Simulation summary

KBrO4 (potassium perbromate) (space group I41/a, no. 88) was studied in HSE, where its calculated least direct gap equals 5.86 eV, its density equals 2.96 g/cm³ and its energy above competing phases equals 319 meV/atom. Within r2SCAN+rVV10, Magnéli phase V6O11 is found to have a net magnetic moment of 0.5 μB per atom. Hf3Zr5N8 (space group P-3m1) was studied in r2SCAN, quasi-harmonic to first order, where its mean linear thermal expansion at 300 K by r2SCAN equals 6.0 10⁻⁶/K, its mean linear thermal expansion from 300 to 1000 K by r2SCAN equals 7.1 10⁻⁶/K, its mean Grüneisen parameter at 300 K by r2SCAN equals 1.73 and its thermal pressure coefficient at 300 K by r2SCAN equals 4.63 MPa/K. Within r²SCAN, the (001) surface of Pd5AlSb (space group Pnma, no. 62) is found to have a surface energy of 1.1 J/m². Tl2SnP2S6 (space group P-3m1, no. 164) was studied in r2SCAN with spin-orbit coupling, where its spin splitting at the valence edge in r2SCAN equals 0.000 meV, its linear coefficient of the valence edge's spin splitting in r2SCAN equals 0.00 eV Å, its share of Rashba's pattern in the valence edge's spins in r2SCAN equals 0.00 %, its spin splitting at the conduction edge in r2SCAN equals 0.000 meV and its linear coefficient of the conduction edge's spin splitting in r2SCAN equals 0.00 eV Å. InNb3O9 (space group Cc, no. 9) was studied in r²SCAN, where its net magnetic moment equals 0.0 μB per atom. The (0001) surface of Sr3GaN3 (space group P63/m) was studied in r²SCAN, where its ionization potential equals 3.5 eV. Within r²SCAN, Al6S7 (space group P21/m, no. 11) is found to have a density of 2.66 g/cm³, an energy above competing phases of 178 meV/atom and a cohesive energy of 4.19 eV/atom.